Calculated properties

DFT-HSE06 run on substitutional Al_Ti in the TiN(001)-electrode/a-HfO2/TiN(001)-electrode stack, outermost electrode layer at interface 1, site coordinated by 5 N + 1 O, 8.6×10¹³ cm⁻² (remark: one site in one model; only its sign was checked against measurements) finished: electron Schottky barrier shift (positive if the effective work function rises) = -0.03 eV
DFT-PBEsol run on N interstitial in an Mo(110)/amorphous Al2O3/Mo(110) stack, d = 1.3 Å from the electrode's outermost plane, interface 1, 8.9×10¹³ cm^-2 (remark: one site in one model; only its sign was checked against measurements) finished: electron Schottky barrier shift (positive if the effective work function rises) = -0.07 eV
DFT-PBEsol run on O_i in an a-ZrO2 stack with TiN(001) electrodes on both sides, depth in electrode 3.2 Å (from interface 1), sheet density 8.6×10¹³ cm⁻² (remark: one site in one model; the oxide holds a little charge at the Fermi level; only its sign was checked against measurements) finished: electron Schottky barrier shift (positive if the effective work function rises) = -0.02 eV
DFT-r2SCAN run on Si on Al's site in a stack of amorphous Al2O3 between Ru(0001) electrodes, 2.4 Å from the electrode's outer plane at interface 1, at a site bonded to 3 O + 2 Ru, 10.5×10¹³ per cm² (remark: one site in one model; only its sign was checked against measurements) finished: electron Schottky barrier shift (positive if the effective work function rises) = -0.27 eV
DFT-HSE06 run on Al-for-Hf substitution in a metal-insulator-metal structure (TiN(111) electrodes, orthorhombic Hf0.5Zr0.5O2, 5.6 excess O per nm²), o-phase Hf0.5Zr0.5O2, distance to outer electrode plane 3.1 Å (interface 1), site CN = 7 (O), 6.3×10¹³ cm⁻² (remark: one site in one model; run without spin; only its sign was checked against measurements) finished: electron Schottky barrier shift (positive if the effective work function rises) = 0.18 eV
DFT-HSE06 run on V_O in Pt(111)/a-HfO2/Pt(111), interface 1, 2.1 Å from the electrode's outermost plane, site bonded to 2 Hf and 1 Pt, 9.9×10¹³ /cm² (remark: one site in one model; includes a wider rearrangement of the stack; run without spin; only its sign was checked against measurements) finished: electron Schottky barrier shift (positive if the effective work function rises) = -0.32 eV
LAK run on Al on W's site in a stack of orthorhombic Hf0.5Zr0.5O2 between W(001) electrodes, outermost electrode layer at interface 1, site coordinated by 2 Hf + 8 W, 7.5×10¹³ cm⁻² (remark: one site in one model; another form of the defect shifts it differently; only its sign was checked against measurements) finished: electron Schottky barrier shift (positive if the effective work function rises) = -0.11 eV
LAK run on interstitial F in an amorphous SiO2 stack with Ru(0001) electrodes on both sides and 1.1 extra O per nm², d = 1.7 Å from the electrode's outermost plane, interface 1, 10.5×10¹³ cm^-2 (remark: one site in one model; only its sign was checked against measurements) finished: electron Schottky barrier shift (positive if the effective work function rises) = 0.13 eV
DFT-r2SCAN run on Ti vacancy in a stack of amorphous HfO2 and amorphous SiO2 between TiN(001) electrodes with 1.7 more O per nm², in the electrode's outer plane at interface 1 (with the amorphous HfO2), at a site bonded to 5 N + 1 O, 8.6×10¹³ per cm² (remark: one site in one model; only its sign was checked against measurements) finished: electron Schottky barrier shift (positive if the effective work function rises) = 0.29 eV
DFT-r2SCAN run on N on O's site in a stack of amorphous HfO2 between TaN(001) electrodes with 4.8 more O per nm², interface 1, 2.1 Å from the electrode's outermost plane, site bonded to 2 Hf and 1 Ta, 8.0×10¹³ /cm² (remark: one site in one model; includes a wider rearrangement of the stack; only its sign was checked against measurements) finished: electron Schottky barrier shift (positive if the effective work function rises) = 0.05 eV
DFT-PBEsol run on O vacancy in a sandwich of amorphous Ta2O5 between TiN(001) electrodes, interface 1, 2.1 Å from the electrode's outermost plane, site bonded to 2 Ta and 1 Ti, 8.6×10¹³ /cm² (remark: one site in one model; the oxide holds a little charge at the Fermi level; only its sign was checked against measurements) finished: electron Schottky barrier shift (positive if the effective work function rises) = -0.15 eV
LAK run on interstitial F in a stack of amorphous Al2O3 between TaN(001) electrodes with 4.8 extra O per nm², d = 2.0 Å from the electrode's outermost plane, interface 1, 8.0×10¹³ cm^-2 (remark: one site in one model; another form of the defect shifts it differently; only its sign was checked against measurements) finished: electron Schottky barrier shift (positive if the effective work function rises) = 0.12 eV
DFT-PBEsol run on Al on W's site in a stack of monoclinic HfO2(010) between W(110) electrodes, outermost electrode layer at interface 1, site coordinated by 2 O + 8 W, 9.4×10¹³ cm⁻² (remark: one site in one model; includes another atom's leaving its site; another form of the defect shifts it differently; includes a wider rearrangement of the stack; only its sign was checked against measurements) finished: electron Schottky barrier shift (positive if the effective work function rises) = 0.09 eV
DFT-HSE06 run on H interstitial in an Pt(111)/amorphous SiO2/Pt(111) stack, d = 1.7 Å from the electrode's outermost plane, interface 1, 9.9×10¹³ cm^-2 (remark: one site in one model; run without spin; only its sign was checked against measurements) finished: electron Schottky barrier shift (positive if the effective work function rises) = -0.02 eV
LAK run on C vacancy in a stack of amorphous HfO2 between Ti3AlC(001) electrodes, N = 7.2×10¹³ cm⁻², inside the electrode at 2.0 Å from interface 1, first shell of 6 Ti (remark: one site in one model; only its sign was checked against measurements) finished: electron Schottky barrier shift (positive if the effective work function rises) = 0.00 eV
DFT-r2SCAN run on Ti_Si in an amorphous-SiO2 stack between TiN(001) electrodes carrying 1.7×10¹⁴ additional O per cm², interface 1, 2.1 Å from the electrode's outermost plane, site bonded to 1 N and 3 O, 8.6×10¹³ /cm² (remark: one site in one model; only its sign was checked against measurements) finished: electron Schottky barrier shift (positive if the effective work function rises) = 0.24 eV
LAK run on interstitial F in an amorphous SiO2 stack with Mo(110) electrodes on both sides and 1.8 extra O per nm², depth in electrode 2.8 Å (from interface 1), sheet density 8.9×10¹³ cm⁻² (remark: one site in one model; includes a wider rearrangement of the stack; only its sign was checked against measurements) finished: electron Schottky barrier shift (positive if the effective work function rises) = -0.07 eV
DFT-PBEsol run on O vacancy (V_O) in an MIM stack of amorphous SiO2 with TaN(001) electrodes, 4.0 more O atoms/nm², interface 1, 2.2 Å from the electrode's outermost plane, site bonded to 1 Si and 1 Ta, 8.0×10¹³ /cm² (remark: one site in one model; only its sign was checked against measurements) finished: electron Schottky barrier shift (positive if the effective work function rises) = 0.24 eV
DFT-r2SCAN run on interstitial H in a stack of amorphous Al2O3 between W(110) electrodes with 6.2 more O per nm², 3.8 Å inside the electrode from interface 1, 8.8×10¹³ per cm² (remark: one site in one model; only its sign was checked against measurements) finished: electron Schottky barrier shift (positive if the effective work function rises) = 0.02 eV
DFT-HSE06 run on La on Hf's site in a stack of monoclinic HfO2(001) between TaC(001) electrodes, interface 1, 2.6 Å from the electrode's outermost plane, site bonded to 1 C and 5 O, 7.5×10¹³ /cm² (remark: one site in one model; includes another atom's leaving its site; another form of the defect shifts it differently; only its sign was checked against measurements) finished: electron Schottky barrier shift (positive if the effective work function rises) = 0.41 eV